DFT results

According to GGA-PBEsol, perovskite barium tin oxide has a bulk modulus B0 of 150 GPa. Experiment gives it a bulk modulus of 146 GPa (cubic, ceramic).

According to GGA-PBE, K3NaTe2 (space group P-4m2) has a bulk modulus B0 of 15 GPa.

At the GGA-PBEsol level, Pb3S2Se (space group C2/m) shows a bulk modulus B0 of 58 GPa.

At the SevenNet-0 (machine-learned potential) level, Rb4ClF3 (space group Pm-3m) shows a bulk modulus B0 of 19 GPa.

According to PET-OMAD-S (machine-learned potential), LiScTe4 (space group P2_1/c) has a bulk modulus B0 of 33 GPa.

According to GGA-PBE, BiK2O6Ta (space group Fm-3m) has a bulk modulus B0 of 133 GPa.

According to SevenNet-l3i5+D3(BJ) (machine-learned potential), Mg2SiGeN4 (space group Pc) has a bulk modulus B0 of 165 GPa.

According to PET-OMat-S (machine-learned potential), HgI4Li2 (space group P-42m) has a bulk modulus B0 of 11 GPa.

According to GGA-PBE, Mg3Pr (space group Fm-3m) (remark: not the ground state) has a bulk modulus B0 of 39 GPa.

At the PET-OMAD-S (machine-learned potential) level, AsGa4N3 (space group P-43m) shows a bulk modulus B0 of 132 GPa.

According to RPBE+D3, AlSb (space group F-43m) has a bulk modulus B0 of 53 GPa. When it is measured, the bulk modulus is 56 GPa.

At the GGA-PBEsol level, Cr3Si-type Nb3Si shows a bulk modulus B0 of 196 GPa.

At the rigid-ion Morse (force field) level, Ca6CoNiO12Ti2 (space group R32) shows a bulk modulus B0 of 115 GPa.

At the PET-OMat-S (machine-learned potential) level, N6Nb3Ta2Zr (space group Amm2) shows a bulk modulus B0 of 314 GPa.

According to MEAM (force field), CoCu2 (space group I4/mmm) has a bulk modulus B0 of 159 GPa.

According to GGA-PBE, O5PTa (space group P4/nmm) has a bulk modulus B0 of 119 GPa.

According to GGA-PBE, Ge2NiRu (space group P2_1) has a bulk modulus B0 of 148 GPa.

According to GGA-PBEsol, CoGe2IrMn2 (space group P-6m2) has a bulk modulus B0 of 175 GPa.

According to rigid-ion Morse (force field), BaSrZrTiO6 (space group Pmm2) (remark: doubtful) has a bulk modulus B0 of 172 GPa.

At the MACE-MPA-0 (machine-learned potential) level, Hg5SeTe4 (space group Cm) shows a bulk modulus B0 of 37 GPa.

At the PET-OMat-S (machine-learned potential) level, Br6Cs2GeSn (space group P4/mmm) shows a bulk modulus B0 of 21 GPa.

At the PET-MAD-S 1.6+D3(BJ) (machine-learned potential) level, Al4GaSb5 (space group R3m) shows a bulk modulus B0 of 52 GPa.

At the LDA level, AgCrSeTe (space group R3m) shows a bulk modulus B0 of 67 GPa.

At the PET-MAD-S 1.6 (machine-learned potential) level, F4GaNa (space group Cmcm) shows a bulk modulus B0 of 66 GPa.